Computed values

Within r2SCAN meta-GGA, tetragonal MnPt5Sn (space group P4/mmm) is found to have an enthalpy of formation of -0.46 eV per atom.
perovskite YFeO3 was studied in r2SCAN meta-GGA, where its enthalpy of formation equals -2.81 eV per atom.
hexagonal CaNi3ZnAl (space group P-62m) was studied in r2SCAN meta-GGA, where its enthalpy of formation equals -0.36 eV per atom.
Tl2GeTe5 (space group P4/mbm) was studied in r2SCAN+rVV10, where its enthalpy of formation equals -0.19 eV per atom.
Within r2SCAN meta-GGA, orthorhombic BaCuSn2 (space group Cmcm) is found to have an enthalpy of formation of -0.50 eV per atom.
Within r2SCAN+rVV10, monoclinic K2Ti4O9 (space group C2/m) is found to have an enthalpy of formation of -3.16 eV per atom.
orthorhombic ZrGeTe4 (space group Cmc21) was studied in HSE06+D3, where its enthalpy of formation equals -0.63 eV per atom.
SnS2 (space group Fd-3m) was studied in r2SCAN+rVV10, where its enthalpy of formation equals -0.52 eV per atom. In experiments on SnS2 (berndtite, P-3m1), the formation enthalpy is -40 kcal/mol.